DFT results

Formula, Space group, Method, Remark, Result
Sr2Pt4AuGe3, P-4m2, DFT-r2SCAN, -, nearest neighbours (Pt–Ge) 2.42 Å; nearest neighbours (Pt–Au) 2.66 Å; nearest neighbours (Sr–Pt) 3.32 Å
HfAl2Ge, I4/mmm, DFT-r2SCAN, -, mean interband ε2 from 800 to 2500 nm 24
Ce2NiPuS5, Cmc21, DFT-r2SCAN, -, "electrons per atom (filled shells, Pu 5f) 5.3; band centre from the Fermi level (filled shells, Pu 5f) -1.12 eV; electrons per atom (filled shells, S 3p) 4.5; band centre from the Fermi level (filled shells, S 3p) -3.68 eV"
LaYCo2, Amm2, DFT-r2SCAN, -, net moment 0.00 μB per atom
B2 PrHg, -, DFT-r2SCAN, 4f levels left out, states at Fermi level with spin-orbit coupling 1.00 per eV per atom
SrCaMgSbAs, Cmc21, r²SCAN+rVV10, -, "electrons per atom (filled shells, As 4p) 5.0; band centre from the valence band top (filled shells, As 4p) -1.92 eV"
Sr6PdAg2, P21/c, DFT-r2SCAN, -, energy of formation -0.27 eV per atom
ScZnIn2, Ama2, DFT-r2SCAN, -, colour CIELAB (L*) 84; colour CIELAB (a*) -2; colour CIELAB (b*) 8; colour CIELAB (C*) 8
Tl3BiPu2Te6, C2/m, r²SCAN+rVV10, -, mean Bader basin volume (Tl) 32.2 Å³; mean Bader basin volume (Bi) 26.8 Å³; mean Bader basin volume (Pu) 23.7 Å³; mean Bader basin volume (Te) 42.3 Å³
Ca2Ni4Ge3P, P4mm, DFT-r2SCAN, -, mean Bader charge (Ca) 1.40 e; mean Bader charge (Ni) -0.21 e; mean Bader charge (Ge) -0.37 e; mean Bader charge (P) -0.83 e
TlBa2Cu2CmO7, Pmm2, DFT-r2SCAN, -, nearest neighbours (Cu–O) 1.95 Å; nearest neighbours (Tl–O) 2.11 Å; nearest neighbours (Cm–O) 2.46 Å; nearest neighbours (Ba–O) 2.63 Å
Sc11Rh4, Fm-3m, DFT-r2SCAN, -, net moment 0.03 μB per atom